DFT results

Ca4RhIn in P21/m, no spin | r²SCAN | volume 29.4 Å³/atom